First-principles data

- amorphous Zr85Ba15 oxynitride with 20% N: DFT (r2SCAN) (remark: a learned potential made the glass) low-frequency dielectric constant 24.0
- amorphous Hf0.7Sc0.3O0.74N0.74: DFT (r2SCAN) (remark: a learned potential made the glass) low-frequency dielectric constant 23.7
- amorphous In53Sn47 oxide: DFT (r2SCAN) (remark: a learned potential made the glass) low-frequency dielectric constant 15.9
- amorphous Si30Te50S20: DFT (r2SCAN) (remark: a learned potential made the glass) low-frequency dielectric constant 9.11
- amorphous Si70Li30 oxide: DFT (r2SCAN) (remark: a learned potential made the glass) low-frequency dielectric constant 5.33
- amorphous Si0.85B0.15O0.77N0.77: DFT (r2SCAN) (remark: a learned potential made the glass) low-frequency dielectric constant 6.10
- amorphous Si0.86La0.14O0.526N0.936: DFT (r2SCAN) (remark: a learned potential made the glass) low-frequency dielectric constant 10.5
- amorphous Ge41Se59 (at.%): DFT (r2SCAN) (remark: a learned potential made the glass) low-frequency dielectric constant 13.6